Calculated properties

Ar–Ni pair (neutral atoms, isolated), lowest electronic state found, relative to the separated-atom limit by scalar-relativistic CCSD(T) (remark: not checked against measurements) → interatomic potential at 0.2 Å 9519.5 eV, interatomic potential at 0.25 Å 5931.5 eV, interatomic potential at 0.3 Å 3832.2 eV, interatomic potential at 0.35 Å 2565.5 eV, interatomic potential at 0.4 Å 1789.0 eV, interatomic potential at 0.45 Å 1297.5 eV
Zn–Mo pair (neutral atoms, isolated), lowest electronic state found, relative to the separated-atom limit by scalar-relativistic CCSD(T) (remark: not checked against measurements) → interatomic potential at 2.2 Å 0.712 eV, interatomic potential at 2.4 Å 0.034 eV, interatomic potential at 2.6 Å -0.222 eV
N–Ir pair (neutral atoms, isolated), lowest electronic state found, relative to the separated-atom limit by scalar-relativistic CCSD(T) (remark: not checked against measurements; lacks spin-orbit coupling, which matters here) → interatomic potential at 0.8 Å 134.4 eV, interatomic potential at 0.9 Å 73.33 eV, interatomic potential at 1 Å 38.63 eV, interatomic potential at 1.1 Å 18.44 eV, interatomic potential at 1.2 Å 6.630 eV, interatomic potential at 1.3 Å -0.109 eV
Na–Au pair (neutral atoms, isolated), lowest electronic state found, relative to the separated-atom limit by scalar-relativistic r²SCAN (remark: not checked against measurements) → interatomic potential at 0.6 Å 723.0 eV, interatomic potential at 0.7 Å 425.8 eV, interatomic potential at 0.8 Å 261.0 eV, interatomic potential at 0.9 Å 164.5 eV, interatomic potential at 1 Å 105.6 eV, interatomic potential at 1.1 Å 68.26 eV